Within r2SCAN+rVV10 on r2SCAN geometries, (111) cleavage through a layer of interstitial H in Al (aluminium) (Fm3̄m, cubic) (H areal density 3.63 nm⁻², i.e. 1 per 4 in-plane primitive cells, uncharged cell, interlayer spacing 2.30 Å at the cut) (remark: not checked against measurements) is found to have an ideal work of separation to form two relaxed surfaces of 1.842 J m⁻². Within RPBE on rescaled r2SCAN geometries, cleavage fracture on a (111) plane decorated with Ni_Cu substitutional defects in Cu (copper) (Fm3̄m, cubic) (Ni areal density 4.52 nm⁻², i.e. 1 per 4 in-plane primitive cells, uncharged cell, interlayer spacing 2.06 Å at the cut) (remark: not checked against measurements) is found to have an ideal work of separation to form two relaxed surfaces of 2.39 J m⁻².